Calculated properties

formula & case & method & remark & E_B(Cl 2p3/2) (adsorbate-free surface E_vac = 0, calibrated to one experimental line) [eV] \\
\hline
amorphous SiO2 with 4.1 OH per nm² & Cl atom (in Cl2Ge; bonded to Ge; one of 2 alike) of the adsorbed product of the step O-H* + O-GeCl3* → (O)2GeCl2* + HCl (earlier: GeCl4 binds at O-H and loses Cl as HCl), coverage 0.69 per nm² & PBEsol ΔSCF on r2SCAN+rVV10 geometries & its lab check passed, but had no case like this; one small patch, and a learned potential made the glass; the surface is metastable, as it has a lower form; the product may have lower forms & 205.78 \\
hydroxylated hexagonal La2O3(0001) (10.0 OH/nm²) & Cl atom (in Cl3Ti; bonded to Ti, and to La of the surface; accepting 2 H bonds from O; one of 2 alike) of the adsorbed product of the step O-H* + TiCl4 → O-TiCl3* + HCl, coverage 0.83 per nm² & HSE06 ΔSCF on r2SCAN+rVV10 geometries & its lab check passed, but had no case like this; one of several forms of this termination; the surface is metastable, as it has a lower form; the product may have lower forms; a little less sure, as it converged slowly & 202.07 \\
(0001) face of AlN with three quarters of its outermost aluminum atoms bound to OH and the remainder to H2O & Cl atom (no bond to the surface; accepting 3 H bonds from O) of reacted SiH2Cl2 (split into ClH2Si (on O) and Cl (with no bond to the surface)), coverage 1.00 per nm² & HSE06 ΔSCF on r2SCAN+rVV10 geometries & its lab check passed, but had no case like this; the slab has an unscreened polarization field; the surface is metastable, as it has a lower form; the slab's own field lowers the top's lines by roughly 0.55 eV against the substrate's; other products may be lower & 202.27 \\
bare, unpassivated (111) Cu2O & Cl atom (in Cl3Si; bonded to Si; one of 2 alike) of reacted SiCl4 (split into Cl3Si (on Cu and O) and Cl (on Cu)), coverage 0.81 per nm² & PBEsol ΔSCF on r2SCAN+rVV10 geometries & its lab check passed, but had no case like this; another termination may be more stable; the surface is metastable, as it has a lower form; includes a rearrangement of the slab; other products may be lower; less sure, as electrons probably drifted into a level that the hole pulls down & 205.49 \\